First-principles data

compound; symmetry; case; theory; isotropic ¹⁷O hyperfine coupling a [MHz]; axial ¹⁷O hyperfine coupling b (A∥ = a + 2b) [MHz]; quadrupole coupling eQVzz/h of ¹⁷O [MHz]; net spin on the atom (in its Voronoi cell) [electrons]
alpha-quartz SiO2; P3221; N on O's site next to interstitial Cu, charge +1, spin 1/2, about C1 symmetry, nucleus: O with 2 Si at 1.67 to 1.68 Å and 1 Cu at 1.93 Å, 1.93 Å from the atom with the most spin; DD-PBE0 on HSE06 geometries; -15.2; -3.86; 5.05; 0.015